Simulation summary

Calculations on an O atom (neighbours Ga at 1.87 Å (which has 4 O), In at 2.17 Å (5 O), In at 2.17 Å (5 O); 2.91 Å from the defect) at an O vacancy (charge +2; the missing O was bonded to 1 In, 1 Ga and 2 Zn; nearest metals Zn at 2.3 Å, In at 2.7 Å, Zn at 2.7 Å, Ga at 2.9 Å and Ga at 3.3 Å) in non-crystalline In–Ga–Zn oxide with [In]:[Ga]:[Zn] = 3:1:2 with r2SCAN with a full core hole (remark: such values missed their lab check; a learned potential made the glass) yield an O K-edge XAS onset shift vs. the same atom in the defect-free structure of -0.13 eV and an O K-edge NEXAFS centroid shift referenced to the same atom without the defect of -0.29 eV.

Calculations on an O atom (of a hydroxyl; neighbours Zn at 2.01 Å (which has 4 O), In at 2.17 Å (5 O), In at 2.30 Å (6 O); H at 1.002 Å; 1.0 Å from the defect) at interstitial H (charge +1; as a hydroxyl; nearest metals Zn at 2.2 Å, Ga at 2.5 Å, In at 2.7 Å, In at 2.7 Å and In at 2.7 Å) in non-crystalline In–Ga–Zn oxide with [In]:[Ga]:[Zn] = 5:1:3 with r2SCAN with a full core hole (remark: such values missed their lab check; a learned potential made the glass; the structure isn't a minimum in HSE06) yield an O K-edge XAS onset shift vs. the same atom in the defect-free structure of 2.13 eV and an O K-edge NEXAFS centroid shift referenced to the same atom without the defect of 0.83 eV.

With LAK with a full core hole on r2SCAN geometries, we obtain for an O atom (neighbours Ga at 1.86 Å (which has 4 O), Zn at 2.12 Å (4 O), In at 2.16 Å (5 O), Zn at 2.18 Å (4 O); 2.54 Å from the defect) at an O vacancy (charge +2; the missing O was bonded to 1 In, 1 Ga and 2 Zn; nearest metals In at 2.3 Å, Zn at 2.4 Å, Zn at 2.5 Å, Ga at 3.1 Å and Zn at 3.2 Å) in non-crystalline In–Ga–Zn oxide with [In]:[Ga]:[Zn] = 4:1:1 (remark: such values missed their lab check; a learned potential made the glass; includes a lasting rearrangement of the glass) an O K-edge XAS onset shift vs. the same atom in the defect-free structure of -0.27 eV and an O K-edge NEXAFS centroid shift referenced to the same atom without the defect of 0.04 eV.

With LAK with a full core hole on r2SCAN geometries, we obtain for an O atom (neighbours Ga at 1.86 Å (which has 3 O), Zn at 1.87 Å (4 O), In at 2.06 Å (6 O); 2.84 Å from the defect) at an O vacancy (charge 0; the missing O was bonded to 1 In, 1 Ga and 1 Zn; nearest metals Ga at 1.4 Å, Zn at 1.8 Å, In at 2.2 Å, Zn at 3.0 Å and In at 3.5 Å) in low-density amorphous InGaZnO4 (5.24 g/cm³) (remark: such values missed their lab check; a learned potential made the glass) an O K-edge XAS onset shift vs. the same atom in the defect-free structure of -0.40 eV and an O K-edge NEXAFS centroid shift referenced to the same atom without the defect of 0.00 eV.